DFT results

formula & space group & case & functional & remark & isotropic hyperfine coupling constant of ¹⁷⁷Hf [MHz] & ¹⁷⁷Hf dipolar HFC A$_{dip}$ (A∥ = A$_{iso}$ + 2A_dip) [MHz] \\
\hline
monoclinic HfO$_{2}$ & P2$_{1}$/c & Ca–Ti complex (Ca$_\text{Hf}$–Ti$_\text{Hf}$), charge -1, spin 1/2, about C1 symmetry, nucleus: Hf with 7 O at 2.02 to 2.28 Å, 2.15 Å from the atom with the most spin & r2SCAN on HSE06 geometries & this charge is never the stable one; the isotropic part lacks core polarization & -11.1 & 0.92 \\
ordered Hf$_{0.5}$Zr$_{0.5}$O$_{2}$ & Pc & Al–W complex (Al$_\text{Zr}$–W$_\text{Hf}$), polar orthorhombic phase, Hf and Zr in alternate (001) planes, charge 0, spin 1/2, about C1 symmetry, nucleus: Hf with 7 O at 2.06 to 2.30 Å, 3.44 Å from the atom with the most spin & PBEsol on HSE06 geometries & hardly checked against measurements for such a metal; the isotropic part lacks core polarization & 16.9 & 0.98 \\
zircon-type HfSiO$_{4}$ & - & Ni dopant on a Hf site (Ni$_\text{Hf}$), charge -2, spin 1, about C2v symmetry, nucleus: Hf with 8 O at 2.06 to 2.31 Å, 3.43 Å from the atom with the most spin, mean of 2 alike & HSE06 & hardly checked against measurements for such a metal; the isotropic part lacks core polarization & -1.11 & 0.09 \\